Computed values

Formula	Symmetry	Case	Method	Remark	Result
gas-phase DEA channel NiCl2(thf) + e⁻ → Cl⁻ + NiCl(thf)	-	thf: tetrahydrofuran	PBE0-D3(BJ)//ωB97X-D3(BJ)	not checked against measurements	0 K thermochemical threshold energy -0.12 eV
bare W(110)	-	reaction Ta(NtBu)(NMe2)3 → Ta(NtBu)(NMe2)2* + NMe2* (Ta(NtBu)(NMe2)3 = (tert-butylimido)tris(dimethylamido)tantalum) at a full inhibitor layer of butanethiol (bound by BuSH → C4H9* + S* + ½ H2; 2.7 per nm²), less one molecule per cell,, 1.48 nm² cell	r2SCAN+rVV10	not checked against measurements; a higher saddle may lie on the way; the inhibitors move aside, over an unknown barrier	energy of the transition state with respect to the separated reactants -0.82 eV; activation barrier from the adsorbed state 0.28 eV; ΔETS, inhibited minus uninhibited surface, each at its best site 3.51 eV
monoclinic BiSbTe3	P2/m	Zr_{Bi} defect, an ordered alloy	DD-RSH-CAM	a further charge may be stable; this method missed its lab check	highest stable charge q 1 e; lowest stable net charge 0.00 e
gaseous Al(N(CH3)2)2(iPr-amd)	-	10 Pa in 100 Pa of N2, iPr-amd: N,N'-diisopropylacetamidinate	unimolecular rate theory on CCSD(T)//PBE0-D3(BJ)	the same calculation in ωB97M-V missed its lab check on main-group rates	common logarithm of the total one-step unimolecular decomposition rate constant, in s⁻¹, at 100 °C -13.6; common logarithm of the total one-step unimolecular decomposition rate constant, in s⁻¹, at 200 °C -7.7; common logarithm of the total one-step unimolecular decomposition rate constant, in s⁻¹, at 300 °C -4.3; common logarithm of the total one-step unimolecular decomposition rate constant, in s⁻¹, at 400 °C -1.8; thermal decomposition temperature, defined by k = 0.01 s⁻¹ for total one-step unimolecular decomposition 390 °C
zinc-blende SiGe	-	Fe_{i} defect, an ordered alloy, charge +1, spin 3/2, about C3v symmetry, nucleus: Si with 4 Ge at 2.40 Å, 4.65 Å from the atom with the most spin, mean of 3 alike	HSE	-	atomic spin population (Voronoi partitioning) 0.006 electrons; l = 0 projected spin population in the atom's PAW sphere 0.001 electrons; Np↑ − Np↓ in the atom's PAW sphere 0.003 electrons
a-Ga-Zn-O (cation ratio Ga:Zn = 2:1)	-	O atom (bonded to 2 Ga and 1 Zn at 1.81 to 1.99 Å) (the highest in coupling of 3 such), defect-free, quenched sample 1	r²SCAN	such values missed their lab check; a learned potential made the glass	¹⁷O C_Q 5.50 MHz; asymmetry ηQ of the quadrupole coupling tensor 0.15
a-In-Ga-O (cation ratio In:Ga = 3:1)	-	In atom (neighbours O at 2.04, 2.04, 2.06 and 2.20 Å; nearest metal Ga at 3.20 Å; 2.06 Å from the defect) at an O vacancy (charge +1; the missing O was bonded to 3 In and 1 Ga; nearest metals Ga at 1.9 Å, In at 2.1 Å, In at 2.4 Å, In at 2.5 Å and In at 3.7 Å)	HSE06 on r2SCAN geometries	not checked against measurements; a learned potential made the glass; this method's Ga and In couplings were 30 to 70% too small in two measured radicals; the isotropic part lacks core polarization; this form is never the stable one in HSE06	¹¹⁵In isotropic hyperfine coupling constant 471 MHz; principal hyperfine parameter Aii of ¹¹⁵In (smallest in magnitude) 438 MHz; ¹¹⁵In A-tensor principal value (middle by absolute value) 441 MHz; largest-magnitude principal value of the ¹¹⁵In hyperfine tensor 534 MHz
low-density amorphous InGaZnO4 (4.75 g/cm³)	-	In atom (neighbours O at 2.04, 2.08, 2.19 and 2.28 Å; nearest metal Ga at 2.83 Å; 1.82 Å from the defect) with the most spin in its sphere at an O vacancy (charge +1; the missing O was bonded to 2 In and 1 Ga; nearest metals In at 1.8 Å, Ga at 2.0 Å, Zn at 3.0 Å, In at 3.1 Å and Ga at 3.4 Å)	r²SCAN	not checked against measurements; a learned potential made the glass; this method's Ga and In couplings were 30 to 70% too small in two measured radicals; the isotropic part lacks core polarization; this form is never the stable one in HSE06	¹¹⁵In isotropic hyperfine coupling constant 1826 MHz; principal hyperfine parameter Aii of ¹¹⁵In (smallest in magnitude) 1740 MHz; ¹¹⁵In A-tensor principal value (middle by absolute value) 1746 MHz; largest-magnitude principal value of the ¹¹⁵In hyperfine tensor 1993 MHz
an isolated pair of neutral Cs atoms	-	lowest electronic state found, head-on collision, by centre-of-mass energy	scalar-relativistic PBE0	not checked against measurements	distance of closest approach at 1000 eV 0.756 Å; distance of closest approach at 3000 eV 0.540 Å
gas-phase DI channel e⁻ + Mo(O)H2 → 2e⁻ + Mo(O)H⁺ + H	-	-	PBE0-D3(BJ)//ωB97X-D3(BJ)	not checked against measurements	0 K thermochemical threshold energy 10.80 eV
amorphous In-Ga-Zn oxide (In:Ga:Zn = 1:3:2)	-	Ga atom (with a share of the trapped electrons; neighbours O at 1.88, 1.90 and 1.98 Å; nearest metal Ga at 2.57 Å; 1.41 Å from the defect) at an O vacancy (charge 0; the missing O was bonded to 3 Ga; nearest metals Ga at 1.4 Å, Ga at 1.7 Å, Ga at 1.9 Å, Zn at 3.5 Å and Zn at 3.5 Å)	HSE06 on r2SCAN geometries	such values missed their lab check; a learned potential made the glass	⁷¹Ga quadrupole coupling constant (C_Q) 24.2 MHz; asymmetry ηQ of the quadrupole coupling tensor 0.46
wz-AlN with a cation-site Gd concentration of 8.33%	-	(0001) film at -1% biaxial strain, one quasi-random Al44Gd4N48 cell, lowest unconstrained path found for polarization reversal in 48 formula units	r²SCAN	not checked against measurements	barrier height for polarization switching 67.5 meV per formula unit
all-amorphous Al2O3-on-InGaZn4O7 stack	-	O atom (bonded to 1 H at 0.98 Å and 3 Zn at 2.00 to 2.09 Å; bonded to the added H; 5.3 Å into the amorphous InGaZn4O7 from the interface) at Sn on Zn's site with added H (charge +3; 3.3 Å into the amorphous InGaZn4O7 from the interface) in a stack	PBEsol ΔSCF on HSE06 geometries	atoms' shifts narrowly missed their lab check; one small model of the interface	XPS binding-energy shift of O 1s from the same atom's defect-free value 2.10 eV; contribution of initial-state effects to the oxygen 1s XPS shift compared with the same atom without the defect 1.47 eV; final-state relaxation contribution to the O 1s BE shift vs. the same atom with no defect 0.63 eV
2H-MoSe2	P63/mmc	As on Se's site	r2SCAN+rVV10	-	arsenic Bader net charge at a total defect charge of -1 -0.41 e
cubic rhodium aluminide (RhAl)	Pm-3m	freestanding (110) thin film (t = 2.32 nm), 11 atomic layers	RPBE on rescaled r2SCAN geometries	this method missed its lab check on elements' work functions	Φ 4.75 eV
CsCl-type ScCu	-	(001) top surface, current along [100], single crystal with fully diffuse surfaces	r2SCAN + a Boltzmann size-effect model	not checked against measurements; its bulk resistivity comes from a calculation that missed its lab check	295 K resistivity of a square nanowire, 5 nm × 5 nm cross-section 33.1 μΩ-cm; 295 K resistivity of a square nanowire, 10 nm × 10 nm cross-section 27.7 μΩ-cm; 295 K resistivity of a square nanowire, 20 nm × 20 nm cross-section 25.1 μΩ-cm
monoclinic HfO2	P21/c	Ru on Hf's site, in its lowest form at each charge	r²SCAN	not checked against measurements	acceptor ionization energy (0/-) 2.22 eV; ∂(ε(0/-1) − E_VBM)/∂P 17 meV/GPa; d(EC − ET)/dp, 0/-1 level -12 meV/GPa
uncovered W(110) vs. NH2/NH-terminated amorphous Si3N4 (4.3 and 4.3 per nm² respectively)	-	initial uptake of Mo(CO)6 after the inhibitor 1,2,4-triazole (100 Pa; a full layer wherever it stays), precursor at 10 Pa	transition-state theory on optB88-vdW//r2SCAN+rVV10 (no better than guessing on published processes)	r2SCAN+rVV10 missed its lab check on sticking probabilities; first steps on ideal surfaces, not a film's selectivity; one patch of a glass that a learned potential made; the slab has a lower form; this approach missed its lab check on selectivity; uptake on W(110) may be too high	log10 of the ratio of the uptake rate on W(110) to that on Si3N4 at 150 °C 10.4; log10 of the ratio of the uptake rate on W(110) to that on Si3N4 at 250 °C 9.0; log10 of the ratio of the uptake rate on W(110) to that on Si3N4 at 350 °C 7.6
4H-carborundum	-	Rh_{C} defect, 4H polytype, quasi-cubic (k) C site, charge +1	GGA-PBEsol	from a small supercell, whose images affect the defect strongly	Rh–Si distance to the 3 nearest Si neighbors 2.21 Å; harmonic rhodium–silicon stretch constant for the 3 closest silicon atoms 13.6 eV/Å²; separation between rhodium and its 4th closest neighboring silicon atom 2.25 Å; Rh–Si stretching force constant for the 4th nearest Si atom 11.0 eV/Å²
clean Ge(001)-(2×1)	-	reaction H2O(g) → OH* + H* (dissociative adsorption) at the two atoms of one dimer (bare Ge and bare Ge), 2.56 nm² cell	r2SCAN+rVV10	-	d(O–Ge) at the TS (bond formed) 1.95 Å; d(H–Ge) at the TS (bond formed) 1.76 Å; TS bond length of the O–H bond that is cleaved 1.39 Å; minimum possible magnitude of the imaginary frequency at the saddle point 1239 cm^-1
a-In-Ga-O (cation ratio In:Ga = 2:1)	-	defect-free, quenched sample 2	r2SCAN ΔSCF	such values missed their lab check; a learned potential made the glass	change in the mean O 1s − In 3d binding energy difference relative to crystalline In2O3 -0.02 eV; Δ[EB(O 1s) − EB(Ga 2p)] (mean binding energies, relative to crystalline β-Ga2O3) -0.40 eV
GaAs (F-43m) with Ge on 1.56% of the As sites (3.4×10²⁰ cm⁻³)	-	periodic array of neutral dopants, at the undoped r2SCAN lattice, no spin-orbit coupling	LAK on r2SCAN geometries	not checked against measurements	Fermi level depth below the valence band maximum (undoped host, rigid-band approximation, same hole concentration) 0.141 eV; Fermi-level density of states N(EF) for the same number of holes in rigid host bands 3.7e+21 per eV per cm³
rutile-phase TiO2 containing 1 Al in place of Ti and 1 F in place of O per 8 formula units	-	lowest arrangement found, (101) film clamped to the lattice of MoO2, space group P1, the ideal rutile cell's axes	r2SCAN+rVV10	not checked against measurements; functionals disagree on how polar it is; for one orientation of the dopants; undoped rutile TiO2 comes out much too soft; includes local shifts around the defects	mean polar displacement Δ_Ti along a 0.006 Å; mean Ti polar displacement along the b axis 0.020 Å; average polar displacement of Ti along c 0.049 Å
orthorhombic RuAl6	Cmcm	r2SCAN structure, axes b < a < c	GGA-PBEsol	-	ρλ along the a axis at constant λ 62.9 ×10⁻¹⁶ Ω m²; ρλ along the b axis at constant λ 16.7 ×10⁻¹⁶ Ω m²; c-axis ρ₀λ figure of merit in the constant-mean-free-path approximation 20.9 ×10⁻¹⁶ Ω m²; ρλ (constant λ, from direction-averaged σ) 24.2 ×10⁻¹⁶ Ω m²